Q: What does r2SCAN+rVV10 give for a surface As atom (bonded to 3 Ga, and to Hf of the adsorbate; 0.1 Å below the adsorbate-free surface's top heavy atom) beside intact adsorbed Hf(NMe2)4 on clean GaAs(110) (adsorption density 0.74 nm⁻²)?
A: The shortest bond length As-Ga is 2.41 Å, the longest bond length As-Ga is 2.48 Å and the bond length As-Hf (to the adsorbate) is 2.86 Å.